First-principles data

Task: estimate the ωB97X-D3(BJ) result for gaseous TaCl5(NCMe) (name: (acetonitrile)pentachlorotantalum).
Answer: largest Cl-Ta-N angle 180 degrees

Task: estimate the BEEF-vdW on rescaled rev-vdW-DF2 geometries result for the Ir(100) slab with a single Sn-for-Ir substitution at 1.8 Å depth (remark: the same calculation in rev-vdW-DF2 missed its lab check on pure metals; the real surface reconstructs, unlike this one).
Answer: substitution energy (Sn taken from solid α-Sn, Ir returned to solid Ir) 0.61 eV and segregation energy (from the like site 3.8 Å deep, negative if this site is favored) -0.01 eV

Task: estimate the ωB97M-V/SMD//B3LYP-D4 result for the aqueous cleavage of the Si-Ge bond of Si(GeH3)F2-GeH3 (a cluster model of SiGe) by water (3 further explicit waters, in pure water, associative path) (remark: this method missed its lab check).
Answer: electronic energy of the product complex relative to the separated reactants -123.9 kJ/mol

Q: What does PBEsol on r²SCAN geometries give for vacancy-assisted Mo migration in niobium carbide (NbC) (Fm3̄m, no. 225) (substituting for Nb, as a complex with a vacant Nb site) (remark: the same calculation in r2SCAN missed its lab check; the ideal crystal is unstable in this method)?
A: The activation energy of diffusion at a fixed vacancy concentration is 4.78 eV.

Task: estimate the r²SCAN+rVV10 result for Mg/Ta co-substituted wurtzite AlN with cation-site fractions of 16.7% Mg and 8.33% Ta ((0001)-oriented film at +1% epitaxial strain, biaxial, one Al₃₆Mg₈Ta₄N₄₈ special quasirandom structure, uniform switching through the hexagonal layered (h-BN-type) phase) (remark: not checked against measurements).
Answer: switching barrier 246.3 meV per formula unit, energy of the reversed state relative to the start, with the dopants left in place 6.5 meV per formula unit and spontaneous polarization (half the charge switched along c) 122.0 μC/cm²

Task: estimate the transition-state theory on HSE06-D3(BJ)//r²SCAN+rVV10 result for the etch step (*O)(*Si)(*SiCl)SiCl + HCl(g) → (*O)(*SiCl)SiCl2 + *SiH (HCl breaking the Si-Si back bond; O inserted in one of its back bonds) on Cl-terminated Si(100)-(2×1) (one Cl per dimer atom) (periodic slab with a lateral area of 1.18 nm²) (remark: r2SCAN+rVV10 missed its lab check on barriers; a lower path may exist).
Answer: log10 of the rate of crossing the barrier in s⁻¹ (from the gas at 1 Torr, per free site, 25 °C) -27.7, log10 of the rate of crossing the barrier in s⁻¹ (from the gas at 1 Torr, per free site, 250 °C) -14.4, log10 of the rate of crossing the barrier in s⁻¹ (from the gas at 1 Torr, per free site, 600 °C) -7.2, log10 of the rate constant of crossing the barrier in s⁻¹ (from the adsorbed state, 25 °C) -21.8 and log10 of the rate constant of crossing the barrier in s⁻¹ (from the adsorbed state, 250 °C) -7.7

Task: estimate the hybrid DFT (HSE06) result for Cu on Y's site in YAl3N4 (Cm) (an ordered alloy) (remark: this method missed its lab check on levels).
Answer: emission width at 300 K (electron capture at charge 0) 0.50 eV

Q: What does r²SCAN on r²SCAN+rVV10 geometries give for a C atom (in C8H10O2Ru; bonded to 3 H and C; one of 2 alike) of reacted tricarbonyl(2,3-dimethylbutadiene)ruthenium (split into C8H10O2Ru (on Mo) and CO (on Mo)) on pristine Mo(110) (surface coverage 0.89 nm⁻²) (remark: other products may be lower)?
A: The Bader charge of C (ground state) is 0.01 e and the range of the initial-state C 1s shifts over the like atoms (highest less lowest) is 0.07 eV.

Task: estimate the B2GP-PLYP-D3(BJ)//ωB97X-D3(BJ) result for the gas-phase ion-pair formation e⁻ + nOctSH → CH2CH2CH2CH2CH2CH2SH⁻ (rearranged) + C2H5⁺ + e⁻ (parent molecule: 1-octanethiol) (remark: not checked against measurements).
Answer: thermochemical threshold energy at 0 K 9.20 eV

Q: What does LAK + Landauer transport give for the CsCl-type NiAl(110) / 4 atomic planes of bcc W(110) / CsCl-type NiAl(110) junction (stack listed bottom to top, 4:6:4 surface unit cells, maximum strain 2.9%, twist between close-packed rows of successive crystals 16° then 16°) (remark: the same calculation in r2SCAN missed its lab check on sharp joins of pure metals; an idealized interface)?
A: The specific resistance is 2.65 fΩ m², the mean electron reflection probability is 73.5 % and the Landauer conductance per area is 0.2769 ×10¹⁵ S/m².

Task: estimate the RPBE-D3//r²SCAN+rVV10 result for HfCp(NMe2)3 adsorbed on bare rutile TiO2(110) (non-dissociative adsorption, θ = 0.87 nm⁻²) (remark: not checked against measurements; depends on the slab's thickness; at best metastable, as a reacted form is lower in r2SCAN+rVV10).
Answer: adsorption energy (negative if bound) -1.23 eV

Task: estimate the scalar-relativistic r²SCAN result for the isolated neutral Fe–Pd diatomic system (lowest state found, repulsive part of V(R), classical collision of moving Pd with stationary Fe, lab-frame projectile energy) (remark: not checked against measurements).
Answer: nuclear stopping cross section (at 291 eV) 505 eV Å², nuclear stopping cross section (at 872 eV) 960 eV Å², nuclear stopping cross section (at 2906 eV) 1810 eV Å² and nuclear stopping cross section (at 8717 eV) 2940 eV Å²

Task: estimate the DFT (r2SCAN) result for strontium titanate (SrTiO₃) (Pm3̄m, no. 221) (cubic perovskite structure, in tension along [111], other stresses relaxed) (remark: in r2SCAN the structure is unstable, or nearly so, even before it's strained; run without spin, though a magnetic state lies lower at the highest stress).
Answer: true tensile stress (at 30% tensile strain) 54.4 GPa, true tensile stress (at 32.5% tensile strain) 56.3 GPa, true tensile stress (at 35% tensile strain) 58.0 GPa, true tensile stress (at 37.5% tensile strain) 59.3 GPa, true tensile stress (at 40% tensile strain) 60.2 GPa and true tensile stress (at 42.5% tensile strain) 60.8 GPa

Task: estimate the r²SCAN+rVV10 result for wz-Al₀.₇₅Sc₀.₂₅N with a cation-site Ga concentration of 8.33% ((0001) thin film under +2% biaxial strain, one quasirandom Al₃₂Sc₁₂Ga₄N₄₈ supercell) (remark: this method missed its lab check).
Answer: optical permittivity perpendicular to c 4.93 and optical permittivity along c 5.16

Q: What does RPBE ΔSCF on r²SCAN+rVV10 geometries give for an O atom (bonded to C, and to Ru of the surface; one of 2 alike) of intact adsorbed CoCp(CO)2 on clean (110) surface of RuAl (surface coverage 1.00 nm⁻²) (remark: not checked against measurements)?
A: The core-level O 1s binding-energy shift (relative to O bonded to C in gaseous CoCp(CO)2, after adding the adsorbate-free surface's work function) is -3.42 eV.

Task: estimate the r²SCAN+rVV10 result for the reaction O-SiMe3* + HfCl4 → O-HfCl3* + SiMe3Cl (inhibitor's displacement; following O-H* + SiMe3(NMe2) → O-SiMe3* + HNMe2; the grafted Si is bonded to one O of the surface) on α-cristobalite SiO₂(101) terminated by 4.9 non-geminal single silanol groups per nm² (1.63 nm² slab cell).
Answer: Bader charge of the reacting O atom at the transition state -1.55 e, Bader charge of the reacting Si atom at the transition state 2.81 e, Bader charge of the reacting Hf atom at the transition state 2.56 e and Bader charge of the reacting Cl atom at the transition state -0.65 e

Q: What does r²SCAN+rVV10 give for Nb,N-codoped t-Hf₀.₅Zr₀.₅O₂ (P42/nmc) with 6.25% Nb on the cation sublattice and 3.12% N on the anion sublattice (σ = 0, single SQS configuration, Hf₁₅Zr₁₅Nb₂O₆₂N₂) (remark: this method missed its lab check)?
A: The energy relative to the polar Pca21 phase is 45.1 meV per formula unit.

Task: estimate the LAK on r²SCAN geometries result for InP:Se (F-43m, N_Se = 6.1×10²⁰ cm⁻³, 3.12% of P sites) (without spin-orbit coupling, r2SCAN+rVV10 cell size and shape kept as before doping, periodically spaced neutral dopants) (remark: the same calculation in HSE06 missed its lab check; the sampled k-points may miss some valleys).
Answer: rise of the absorption edge (undoped host with as many electrons in jellium) 0.883 eV, optical effective mass (undoped host with as many electrons in jellium) 0.292 m_e and unscreened plasma energy (undoped host with as many electrons in jellium) 1.70 eV

Q: What does DFT (r2SCAN) give for Mn at the Σ9 (221)[1-10] symmetric tilt grain boundary in fcc Rh (substituting for Rh 1.7 Å from the boundary plane, one solute atom per 0.87 nm²) (remark: this method missed its lab check)?
A: The segregation energy from a substitutional site in bulk Rh (negative if bound) is -0.01 eV.

Task: estimate the DFT (r2SCAN) result for antipolar orthorhombic (Pbca) ZrO2 with Si on 6.25% of the cation sites (clamped to the polar phase's (111) plane at +3% biaxial strain, in its own lowest orientation, one quasi-random Zr30Si2O64 cell) (remark: not checked against measurements).
Answer: shortest edge of the pseudocubic cell 5.124 Å, middle edge of the pseudocubic cell 5.147 Å and longest edge of the pseudocubic cell 5.305 Å

Task: estimate the ωB97M-V//ωB97X-D3(BJ) result for the gas-phase dissociation SbHF2⁺ (rearranged) → SbHF + F⁺ (remark: not checked against measurements).
Answer: dissociation energy at 0 K 12.84 eV

Task: estimate the vdW-DF2 result for atomic H adsorbed on bare Au(111) (coverage 0.86 per nm²) (remark: the same calculation in r2SCAN+rVV10 missed its lab check; the real surface's reconstruction is left out).
Answer: adsorption energy (negative if bound) -2.04 eV and adsorption energy (against half a free H2 molecule) 0.40 eV

Q: What does scalar-relativistic r²SCAN give for the isolated neutral He–Mo diatomic system (lowest of the calculated electronic states)?
A: The highest occupied orbital energy (2.2 Å apart) is -4.20 eV, the highest occupied orbital energy (2.4 Å apart) is -4.40 eV, the highest occupied orbital energy (2.6 Å apart) is -4.54 eV, the highest occupied orbital energy (2.8 Å apart) is -4.64 eV and the highest occupied orbital energy (3 Å apart) is -4.71 eV.

Q: What does RPBE//r²SCAN+rVV10 give for the reaction GaCH3(g) + NH2* → NH(GaH(CH3))* (insertion in a surface bond) at a surface Al atom on AlN(0001) surface with spectator H adatoms away from the reaction site (three-quarters of the surface atoms H-terminated, an adjacent Al among them, A = 1.00 nm² per cell) (remark: not checked against measurements; an electron probably moves on adsorption; the surface has already gained unpaired spins; the surface rearranged as it relaxed)?
A: The adsorption energy before reaction (negative if bound) is -0.20 eV.